DFT results

CuCl + CH₃CH₂I → Cu(C₂H₅)ClI (gas phase, oxidative addition); ωB97X-D3(BJ); Hirshfeld partial charge on the Cu atom of the first reactant 0.42 e; C–I bond length (reacting bond, second reactant) 2.13 Å; MBO of the reacting C–I bond in reactant 2 1.03; Hirshfeld atomic charge of C at the reaction center in reactant 2 -0.08 e